{"formula": "4H-SiC", "case": "F_C–Vac_Si pair, 4H polytype, charge 0, spin 1/2, on the hexagonal site of C and the quasi-cubic site of Si, about C1 symmetry, nucleus: C with 3 Si at 1.83 Å, with the most spin", "xc": "DD-PBE0 on HSE06 geometries", "isotropic ¹³C hyperfine coupling constant [MHz]": 98.5, "anisotropic ¹³C HFC A_aniso (A∥ = A_iso + 2A_aniso) [MHz]": 50.4, "net spin within the atom's Voronoi cell [electrons]": 0.572}